* Cu4Ni (#87): HSE12s theoretical band gap 0.00 eV [observed: Cu0.8Ni0.2 (alloy): band gap = 0 eV (metallic, no gap)]
* SnAt2 (#186): r2SCAN meta-GGA (remark: doubtful: it includes the strain energy of another functional's geometry) formation energy -0.67 eV/atom
* HfTiN2 (11-20) surface (#166), 4.6 Å film: DFT (PBEsol) theoretical band gap 0.00 eV
* Rh4CuAl3 (Pmmm): BEEF-vdW density of states within about 0.4 eV of the Fermi level 0.406 states/eV per atom